We ran PBE on Li5Zn2Al (R-3m) and found that its magnetic moment per atom is 0.00 μB/atom. When LaLuSeS2 (Cmc21) is calculated with r²SCAN+rVV10, the magnetic moment per atom is 0.00 μB/atom. When Al2C2Zn (R-3m, rhombohedral) is calculated with r²SCAN, the magnetic moment per atom is 0.00 μB/atom. When LuHf2TaO8 (I-42m) is calculated with r²SCAN, the magnetic moment per atom is 0.00 μB/atom. We ran HSE06 on BaOs2O6 (P-31m) and found that its magnetic moment per atom is 0.00 μB/atom. When Pt5Sn5Th3Zr2 (C2, monoclinic) is calculated with r²SCAN, the magnetic moment per atom is 0.00 μB/atom. We ran r²SCAN+rVV10 on Cl2O7V8 (P-3m1, trigonal) and found that its magnetic moment per atom is 0.00 μB/atom. When Eu2O2S (P-3m1, trigonal) is calculated with r²SCAN, the magnetic moment per atom is 2.40 μB/atom. We ran r²SCAN+U on Ba2MoNdO6 (P-1, triclinic) (remark: 4f moments left out) and found that its magnetic moment per atom is 0.00 μB/atom. When Na3SbS4 (sodium thioantimonate) (I-42m, tetragonal) is calculated with HSE06, the magnetic moment per atom is 0.00 μB/atom. When Cl5Tl2V (P4/mmm, tetragonal) is calculated with r²SCAN+U, the magnetic moment per atom is 0.00 μB/atom. When AlBi2I5 (C2/m, monoclinic) is calculated with r²SCAN+D4, the magnetic moment per atom is 0.00 μB/atom.